Simulation summary

5-atom Cu cluster on α-cristobalite SiO2(101) at 4.9 F nm⁻², lowest-energy isomer identified, without surface reaction / PBEsol (remark: the same calculation in r2SCAN+rVV10 missed its lab check) / binding energy per atom against isolated adatoms (positive if bound): 1.92 eV / energy to detach one atom as an isolated adatom: 2.38 eV / energy per atom relative to the bulk metal: 2.07 eV / binding energy per atom against free atoms (positive if bound): 2.01 eV / energy to split into adsorbed clusters of 3 and 2 atoms: 2.52 eV
Au_6/TiN(100) (clean surface), lowest-energy isomer identified, without surface reaction / r²SCAN+rVV10 (remark: this method missed its lab check; a larger cell may hold a lower, longer shape; the program warned about an electronic state) / binding energy per atom against isolated adatoms (positive if bound): 0.26 eV / energy to detach one atom as an isolated adatom: 0.20 eV
3-atom Rh cluster on clean Si(100), p(2×2) asymmetric-dimer reconstruction, lowest energy found, reactions with the surface allowed / PBEsol (remark: the same calculation in r2SCAN+rVV10 missed its lab check; an atom lies within the surface; it reacts with the surface, and a lower structure may well be missing) / binding energy per atom against isolated adatoms (positive if bound): 0.61 eV / energy per atom relative to the bulk metal: -0.44 eV / binding energy per atom against free atoms (positive if bound): 7.11 eV